DFT results

Calculations on tetragonal Bi₂O₂Te [#139] with r2SCAN-L yield a density of states N(E) averaged over approximately EF ± 0.4 eV of 0.048 states/eV per atom.
With PBEsol, we obtain for a substitutional titanium impurity at the indium site in tetragonal AgCd₂InS₄ [#121] (1 of 5 replaced) (remark: doubtful: the moment doesn't fit the electron count, so bands are partly filled on this k-mesh) a M_tot per cell of 0.750 μB and a maximum site-projected spin moment of 0.561 μB.